First-principles data

crystal & symmetry & case & functional & remark & result \\
\hline
Mo$_{2}$O$_{9}$Zn$_{3}$ & P2$_{1}$/m & vanadium atom occupying a Zn lattice site (site 2 of 3), substitution level 1/6 & PBEsol & - & total magnetic moment per cell 3 Bohr magnetons \\
weissbergite (S$_{2}$SbTl) & - & As atom occupying a S lattice site (site 4 of 4), substitution level 1/16 & r2SCAN & - & total magnetic moment per cell 0.999 Bohr magnetons; maximum spin magnetic moment on a single atom 0.211 Bohr magnetons \\
NaO$_{2}$Tl & P6$_{3}$/mmc & neutral Na-site vacancy, 32 atoms/cell & r2SCAN & - & total magnetic moment per cell 1 Bohr magnetons; maximum spin magnetic moment on a single atom 0.102 Bohr magnetons \\
Y3Sc3In2N8 & Pm & Hg substituting for In (site 1 of 2), 1 in 4 & PBEsol & doubtful & total magnetic moment per cell 0.497 Bohr magnetons; maximum spin magnetic moment on a single atom 0.056 Bohr magnetons \\
wolframite InO$_{4}$Ta & P2/c & Zn atom occupying a Ta lattice site, substitution level 1/4 & GAM & - & total magnetic moment per cell 3 Bohr magnetons; maximum spin magnetic moment on a single atom 0.699 Bohr magnetons \\
AlGa$_{3}$N$_{2}$P$_{2}$ & Amm2 & Hg atom occupying an Al lattice site, substitution level 1/4 & r2SCAN+rVV10 & doubtful & total magnetic moment per cell 0.188 Bohr magnetons; maximum spin magnetic moment on a single atom 0.025 Bohr magnetons \\
atokite (Pd$_{3}$Sn) & - & Rh atom occupying a Sn lattice site, substitution level 1/8 & HSE06 & doubtful & total magnetic moment per cell 0.000 Bohr magnetons; maximum spin magnetic moment on a single atom 0.018 Bohr magnetons \\
BeAg2SiS4 & I-4 & Sb substituting for Si, 1 in 5 & PBEsol & - & total magnetic moment per cell 0.968 Bohr magnetons; maximum spin magnetic moment on a single atom 0.111 Bohr magnetons \\
CaCrLa$_{2}$O$_{6}$ & R$\bar{3}$ & Cl atom occupying an O lattice site, substitution level 1/18 & HSE06 & - & total magnetic moment per cell 7 Bohr magnetons; maximum spin magnetic moment on a single atom 2.479 Bohr magnetons \\
MgMn2SnO6 & R3 & F substituting for O (site 1 of 2), 1 in 24 & r2SCAN & - & total magnetic moment per cell 33 Bohr magnetons; maximum spin magnetic moment on a single atom 4.170 Bohr magnetons \\
CoO$_{6}$Pb$_{2}$W & C2/m & Nb atom occupying a W lattice site, substitution level 1/4 & r2SCAN+rVV10 & not the ground state & total magnetic moment per cell 13 Bohr magnetons; maximum spin magnetic moment on a single atom 2.779 Bohr magnetons \\
CeNaSe$_{2}$ & R$\bar{3}$m & neutral Ce-site vacancy, 28 atoms/cell & PBEsol+SOC & doubtful: the moment doesn't fit the electron count, so bands are partly filled on this k-mesh & total magnetic moment per cell 2.571 Bohr magnetons; maximum spin magnetic moment on a single atom 0.458 Bohr magnetons; magnitude of the largest atomic orbital magnetic moment 0.517 Bohr magnetons \\